Computed values

hybrid DFT (HSE06) run on 4H-SiC (P63mc), Rh on Si's site, 4H polytype, charge -2, spin 3/2, on the hexagonal site of Si, about C3v symmetry, nucleus: Rh with 4 C at 2.07 to 2.09 Å, part of the defect and with the most spin finished: atomic spin population (Voronoi partitioning) = 1.473 electrons, s-orbital spin population in the atom's PAW sphere = 0.004 electrons, p-orbital spin population in the atom's PAW sphere = 0.116 electrons, integrated d spin density inside the atomic PAW sphere = 1.131 electrons